Calculated properties

With HSE06, we obtain for a Ga substitutional on Co (site 1 of 2) in Co4Ni15Pt [P4/mmm] (25% Ga-doped) a density of states within about 0.4 eV of the Fermi level of 0.326 states/eV per atom, a spin polarisation near the Fermi level of -36.27 %, a net spin moment of the cell of 17.83 μB and a largest spin moment on one atom of 2.254 μB.
Calculations on neutral antisite Sc on the Y sublattice in O4Sc2Y [Cmcm] (supercell of 42 atoms) with HSE06 yield a density of states within about 0.4 eV of the Fermi level of 0.130 states/eV per atom.
With optB88-vdW, we obtain for a Ti substitutional on W (site 3 of 5) in ordered WGe0.2Si1.8 [I4mm] (20% Ti-doped) a density of states within about 0.4 eV of the Fermi level of 0.220 states/eV per atom.
With r2SCAN+D3(BJ)-ATM, we obtain for tetragonal IrV a density of states within about 0.4 eV of the Fermi level of 1.010 states/eV per atom.
Calculations on CuAl2-type NiTa2 [I4/mcm] with HSE06 yield a density of states within about 0.4 eV of the Fermi level of 0.675 states/eV per atom.
Calculations on Al4CoIr2Ni [P4/mmm] with PBEsol yield a density of states within about 0.4 eV of the Fermi level of 0.414 states/eV per atom, a spin polarisation near the Fermi level of 4.24 % and a largest spin moment on one atom of 0.257 μB.
With HSE06, we obtain for AlB2 [P6/mmm] a density of states within about 0.4 eV of the Fermi level of 0.096 states/eV per atom.
Calculations on a Sc substitutional on Ca in ordered Ba0.5Sr0.25Ca0.25 [F-43m] (sublattice concentration 1/8) with r2SCAN+SOC yield a density of states within about 0.4 eV of the Fermi level of 1.417 states/eV per atom.
Calculations on BrCl3Cs2I2Ta [Fmm2] with PBEsol (remark: doubtful: a missing or small moment may come from starting with too little spin, or none) yield a density of states within about 0.4 eV of the Fermi level of 0.757 states/eV per atom.
Calculations on a neutral Hf-site vacancy (site 1 of 2) in C5Hf3Ta2 [C2/m] (supercell of 30 atoms) with MS1 yield a density of states within about 0.4 eV of the Fermi level of 0.175 states/eV per atom.
Calculations on B1 SSc with optB88-vdW yield a density of states within about 0.4 eV of the Fermi level of 0.553 states/eV per atom.
Calculations on a Nb substitutional on W (site 1 of 3) in MoTa3W3 [Cm] (sublattice concentration 1/12) with r2SCAN yield a density of states within about 0.4 eV of the Fermi level of 0.667 states/eV per atom.